DFT results

Calculations on InAl2BP4 (R3m) (on the lattice of InAl2BAs4) with DFT-r2SCAN yield a mean nearest-neighbour distance of 2.327 angstrom and an average first-shell bond length around the P site of 2.408 angstrom. Calculations on TiZr₂Si₂ (P4/mbm) with DFT-PBEsol yield a near-Fermi-level density of states (DOS, window half-width ≈ 0.2 eV) of 0.994 states/eV per atom, an isotropic shear modulus μ (Hill approximation) of 98.79 GPa, a Hill-averaged Young's modulus of 242.1 GPa, a C11 of 272.9 GPa, a C12 of 75.80 GPa and a C13 of 101.8 GPa.